DFT results

bare ruthenium(0001), reaction TaCl5 → TaCl4* + Cl*, 1.01 nm² periodic slab model; rev-vdW-DF2//r2SCAN+rVV10 (remark: r2SCAN+rVV10 missed its lab check on barriers); surface reaction barrier starting from the adsorbed state 0.13 eV; saddle-point energy relative to the isolated reactants -3.35 eV
adlayer of CoCp on Si-terminated CoSi2(111), periodic surface cell of 1.49 square nanometres; optB88-vdW//rev-vdW-DF2 (remark: not checked against measurements); mean reaction energy per adsorbate for forming the adlayer from Co(s), CH4(g) and H2(g), at 0.7 nm⁻² 4.15 eV; mean reaction energy per adsorbate for forming the adlayer from Co(s), CH4(g) and H2(g), at 1.3 nm⁻² 4.22 eV; mean reaction energy per adsorbate for forming the adlayer from Co(s), CH4(g) and H2(g), at 2.0 nm⁻² 4.30 eV; mean reaction energy per adsorbate for forming the adlayer from Co(s), CH4(g) and H2(g), at 2.7 nm⁻² 4.36 eV; mean reaction energy per adsorbate for forming the adlayer from Co(s), CH4(g) and H2(g), at 3.4 nm⁻² 4.90 eV; mean reaction energy per adsorbate for forming the adlayer from Co(s), CH4(g) and H2(g), at 4.0 nm⁻² 5.23 eV
α-cristobalite SiO2(101) with 4.9 single silanols per nm², reaction O-MoOCl3* + H2O → O-MoOCl2(OH)* + HCl (co-reactant's ligand exchange; following O-H* + MoOCl4 → O-MoOCl3* + HCl; the grafted Mo is bonded to one O of the surface), 1.63 nm² cell; r2SCAN+rVV10; product-state bond length of the newly formed Mo–O bond 1.86 angstrom; product-state bond length of the newly formed H–O bond 0.97 angstrom
conversion of [Ag(H2O)5]⁺ plus C3H4N2 to [Ag(C3H4N2)(H2O)2]⁺ plus 3 H2O in aqueous medium, ligand, in any protonation state: imidazole; DLPNO-CCSD(T)/CBS//B3LYP-D4 plus ωB97M-V/SMD solvation with no outer waters (remark: the same calculation in ωB97M-V/SMD missed its lab check; the method's mean absolute error on like measurements is 9.5 log units; a structure keeps a stray imaginary mode); log stability constant (log₁₀ K) at 25 °C 8.0
gas-phase dissociative ionization e⁻ + C5Me5 → C10H14⁺ (SMILES C=C1C(C)=C(C)C(C)=C1C) + H + 2 e⁻, parent molecule: pentamethylcyclopentadienyl radical; B2GP-PLYP-D3(BJ)//ωB97X-D3(BJ) (remark: not checked against measurements); thermochemical threshold at 0 K 9.15 eV
H atom transfer from adsorbed RuHCl3 to the Al-terminated RuAl(100) surface, leaving RuCl3*; r2SCAN+rVV10//rev-vdW-DF2 (remark: the same calculation in rev-vdW-DF2 missed its lab check); reaction barrier measured from the adsorbed reactant 1.44 eV
Ge(110) with a single hydrogen atom chemisorbed on each first-layer germanium atom, etch step (*Ge)(*GeH)2GeF + HF(g) → (*Ge)(*GeH)GeF2 + *GeH2 (HF breaking the Ge-Ge chain bond), lateral cell size: 1.36 nm²; HSE06-D3(BJ)//r2SCAN+rVV10 (remark: its k-points omit Γ, so the gap may be too wide); calculated electronic band gap of the thin slab prior to the step, with surface states included 2.48 eV; position of the slab's highest filled level prior to reaction, with the vacuum level set to zero -5.36 eV; vacuum-referenced lowest unoccupied eigenvalue of the slab prior to the step -2.88 eV; calculated transition-state bandgap of the thin slab with surface states 2.18 eV; calculated gap between the highest occupied and lowest unoccupied levels of the thin slab with adsorbed products, including surface states 2.41 eV
intermediate in the aqueous oxidation of the Ga-N bond of Ga(OH)2(H2O)-NH2 (a cluster model of GaN) by H2O2, 3 further explicit waters, etchant at 1 mol/L, multistep oxidation; at this point: with the bond whole and a new group other than water on the metal; ωB97M-V/SMD//B3LYP-D4; Ga–N(leaving group) Wiberg bond index 0.50; IAO charge on the central Ga atom 1.38 e; IAO-derived partial atomic charge on the N being displaced -0.79 e
H(ads) on MoSi2(112) (tetragonal, Si termination, Si precoverage 12.1 nm⁻²), periodic surface cell of 1.24 square nanometres; optB88-vdW//rev-vdW-DF2 (remark: the same calculation in rev-vdW-DF2 missed its lab check on clean surfaces; the surface itself rearranges; the layer rearranges into a lower form than its reference); formation energy with H2(g) as the reference state -0.61 eV; E_ads − E_ads(clean surface), positive if weaker -0.07 eV
the reaction Al(CH3)2* → Al(CH3)* + CH3* on Al/Rh-terminated RhAl(110); harmonic transition-state theory on optB88-vdW//rev-vdW-DF2 (remark: the same calculation in rev-vdW-DF2 missed its lab check on barriers); log10 of the forward rate constant in s⁻¹ at 200 °C 10.9; log10 of the forward rate constant in s⁻¹ at 300 °C 11.2; log10 of the forward rate constant in s⁻¹ at 400 °C 11.4; log10 of the site-normalized backward rate constant in s⁻¹ at unit coverages, 300 °C 8.8
amorphous In-Ga-Zn oxide (In:Ga:Zn = 2:1:2), O atom (neighbours Zn at 1.95 Å (which has 4 O), Zn at 1.96 Å (4 O), In at 2.16 Å (6 O), In at 2.51 Å (5 O)), defect-free, quenched sample 3, 1 eV broadening, energy scale calibrated to ZnO's measured peak; LAK with a full core hole on r2SCAN geometries (remark: such values missed their lab check; a learned potential made the glass); X-ray absorption onset E_onset at the O K edge (0.25 Mb criterion) 531.28 eV; center of gravity of the O K-edge absorption from 528 to 548 eV 538.53 eV; photon energy of the 1st of 4 absorption maxima at the oxygen K edge 533.2 eV; absorption peak position E_peak at the O K edge (peak 2 of 4) 536.8 eV; photon energy at the 3rd of 4 O K-edge absorption maxima 540.1 eV; 4th peak energy in O K-XANES (of 4 peaks) 546.3 eV
conversion of adsorbed MoO2(NH2)Cl2 to adsorbed MoO2(HCl)(NH)Cl on Mo/N-terminated β-Mo2N(001); harmonic transition-state theory on r2SCAN+rVV10//rev-vdW-DF2 (remark: the same calculation in rev-vdW-DF2 missed its lab check on barriers); log10 of the forward rate constant in s⁻¹ at 200 °C -1.7; log10 of the forward rate constant in s⁻¹ at 300 °C 0.9; log10 of the forward rate constant in s⁻¹ at 400 °C 2.8; base-10 logarithm of the reverse reaction rate constant in s⁻¹ at 300 °C 11.4
aqueous equilibrium [Fe(H2O)6]³⁺ + P2O7⁴⁻ ⇌ [Fe(HP2O7)(OH)(H2O)3]⁻ + 2 H2O, ligand, in any protonation state: pyrophosphate; ωB97M-V/SMD//B3LYP-D4 with no outer waters (remark: this method missed its lab check; the method's mean absolute error on like measurements is 8.1 log units); log stability constant (log₁₀ K) at 25 °C 50.2; standard Gibbs free energy change for the reaction at 25 °C -286.4 kJ/mol
AlN (amorphous), reaction Al-N + HF → Al-F + H-N of one molecule with one Al-N bond, at one 1.9 Å bond picked as typical, with the attacked Al bonded to 4 N, and the leaving N to 4 Al at angles of 112°, 116° and 121° to the bond, before the molecule comes; r2SCAN+rVV10 (remark: a learned potential made the glass); net atomic charge on the attacked Al (Bader) 2.41 e; q_Bader(leaving N) -2.40 e
LuMo6S8 (R-3), r2SCAN structure; LAK; average carrier speed at the Fermi level 1.99 ×10⁵ m/s
single Ga atom on free-standing ML 1H-MoS2 with a pair of nearest-neighbour vacant S columns; r2SCAN+rVV10 (remark: this method missed its lab check); E_b at the lowest-energy site, relative to the free atom (positive = bound) 2.79 eV; E_TS − E_free atom for penetration through the sheet -1.62 eV; energy at the most stable site relative to bulk Ga 0.24 eV; energy relative to bulk Ga at the transition state for passing through 1.41 eV; energy at the most stable site relative to an adatom on the pristine sheet -1.37 eV; energy at the top of the pass-through path measured from the adatom state on the pristine monolayer -0.20 eV
the Σ3 (110) twist grain boundary in bcc W; r2SCAN; minimum W-W distance 2.72 angstrom
beta-Ga2O3 (#12), Pt(Ga), ground-state configuration in each charge state; r2SCAN (remark: not checked against measurements); relaxation volume at charge +1, Fermi level at the top of the valence band 2.9 Å³; V_rel (q = +1, E_F = CBM) 10.2 Å³; change in formation energy per unit tensile biaxial strain in the (001) plane for charge state +1 with the Fermi level at the valence band maximum -49 meV/%; strain coefficient of the formation energy for uniaxial stress along [100], tension positive, charge state q = +1, E_F = VBM 4 meV/%
As2Se3 (#12), Cu(As), 4i Wyckoff site, 6 Se neighbours, mean distance 2.68 Å; r2SCAN+rVV10 with HSE06 band edges (remark: a charge may not be stable; a further charge may be stable; this method missed its lab check); highest stable charge state 2 e
P42/nmc-phase ZrO2 whose cation sites are 6.25% Er and whose O sites are 1.56% vacant, the vacancies compensating the dopant, epitaxially strained to the (111) plane of the polar phase at -2% biaxial strain, in its own lowest-energy orientation, single Zr30Er2O63 SQS; LDA (remark: the same calculation in r2SCAN+rVV10 missed its lab check); orientationally averaged static dielectric constant, clamped cell 35.4; strain-clamped static relative permittivity normal to the film, c axis at about 55° to the normal 42.5; lowest principal low-frequency permittivity at constant strain, electronic plus ionic 23.1; middle principal static relative permittivity at fixed strain 33.1; largest principal static ε_r at constant strain 50.2
layered hexagonal AlN co-doped with 12.5 cat% Zn and 12.5 cat% Si, held flat, fully relaxed Al36Zn6Si6N48 supercell, one special quasi-random structure; r2SCAN+rVV10; effective CN of Al 4.5; average length of bonds to Al 1.938 angstrom; effective CN of Si 4.4; average length of bonds to Si 1.833 angstrom; effective CN of Zn 4.6; average length of bonds to Zn 2.052 angstrom
O*-assisted conversion of Rh(acac)2* to Rh(CH3C(O)CHC(CH2)O)(acac)* + OH* on Rh(111), acac: acetylacetonate; r2SCAN+rVV10//rev-vdW-DF2 (remark: this method puts whole depositions too far uphill; the slab's lower magnetic state isn't used); Δ_rE for separately adsorbed species -0.24 eV
gas-phase reaction Rh(thd)(cod) + H2 → RhH(cod) + Hthd, cod: 1,5-cyclooctadiene, thd: 2,2,6,6-tetramethyl-3,5-heptanedionato; transition-state theory on r2SCAN-D4//PBE0-D3(BJ) (remark: not checked against measurements; the saddle lies below the separated products; oxidative addition wasn't searched); lg(k′/s⁻¹) at 200 °C and 100 Pa coreactant partial pressure, pseudo-first-order -8.8; lg(k′/s⁻¹) at 300 °C and 100 Pa coreactant partial pressure, pseudo-first-order -5.4; lg(k′/s⁻¹) at 400 °C and 100 Pa coreactant partial pressure, pseudo-first-order -4.0
TiSi (Pnma), (111) surface, outer planes as cut: Si/Si/Ti/Si at depths of 0.0/0.3/1.0/1.1 Å, axes: 6.5 × 3.6 × 5.0 Å; RPBE//rev-vdW-DF2 (remark: not checked against measurements); E_vac − E_F 4.5 eV